compound; case; theory; remark; Bader net charge on the supported cluster (positive = electron-deficient) [e]; μ_spin(cluster), Hirshfeld [μB]
clean InP(110) surface with an adsorbed Ir_3 cluster; lowest energy found, reactions with the surface allowed; r2SCAN+rVV10; "an atom lies within the surface; it reacts with the surface, and a lower structure may well be missing"; -1.33; 0.4